First-principles data

With DFT-PBEsol, we obtain for ZrNb₃C₄ in Pm-3m a density of states within about 0.2 eV of the Fermi energy of 0.324 states/eV per atom.